First-principles data

compound	symmetry	case	observed	method	remark	result
Sn$_{2}$SiGe$_{5}$	Cm	-	-	DFT (PBE)	-	volume 26.4 Å³ per atom
beta-Ge3N4	P63/m	Bi substituting for Ge, 1 in 12	-	DFT (PBEsol)	doubtful	net spin moment of the cell 0.333 μB; largest spin moment on one atom 0.060 μB
Ti$_{2}$WZrC$_{4}$(11-20)	R-3m	6.2 Å thin film	-	r²SCAN+rVV10	-	density of states within about 0.2 eV of the Fermi level 0.367 states/eV per atom
zincblende HgS(110)	-	10.4 Å thin film	-	DFT (PBEsol)	-	surface energy 0.25 J/m²
PtSn$_{3}$Se$_{8}$	C2/m	two-dimensional (2D) nanosheet, 1L	-	vdW-DF-cx	doubtful: it includes the strain energy of another functional's geometry	formation energy -0.30 eV per atom
FeCrSeTe(11-20)	P3m1	5.8 Å thin film	-	DFT (PBEsol)	-	density of states within about 0.2 eV of the Fermi level 0.724 states/eV per atom; spin polarisation near the Fermi level -31.32 %; largest spin moment on one atom 2.688 μB
ZrHfH$_{4}$	C2/m	neutral point defect $\mathrm{Hf_{Zr}}$, 24-atom host supercell, chemical potentials taken from the elemental phases	-	DFT (PBE)	-	formation energy 0.27 eV
YLuS3	R32	-	-	MACE-MPA-0 (machine-learned potential)	-	formation energy -2.07 eV per atom
NiSi$_{2}$(111)	Fm-3m	12.4 Å thin film	NiSi2 (Fm-3m): work function 5.03 eV	DFT (PBEsol)	-	work function 4.56 eV
ZnTe	F-43m	(110) surface, 10.9 Å film	bulk ZnTe (F-43m): band gap 2.26 eV (298 K)	HSE06@PBE	-	calculated smallest direct gap 2.398 eV
Li15Si4	I-43d	neutral Si vacancy, 38-atom cell, Li-rich	-	PET-OMAD-S (machine-learned potential)	-	formation energy 0.15 eV
Ni3Fe	I4/mmm	(100) surface, 7.0 Å film	-	PW91	-	work function 4.46 eV
TaGe$_{2}$(0001)	P6$_{2}$22	6.7 Å thin film	-	DFT (PBEsol)	-	work function 4.38 eV
Ga2SeS	P3m1	-	-	HSE06@PBE	-	calculated band gap 1.88 eV
SnSi$_{2}$Ge$_{3}$(100)	I-4m2	H-terminated 4.1 Å slab	-	DFT-LDA	-	electron affinity 3.19 eV
SnSiSTe$_{3}$	-	two-dimensional (2D) nanosheet	-	r2SCAN meta-GGA	-	density of states within about 0.4 eV of the Fermi level 0.311 states/eV per atom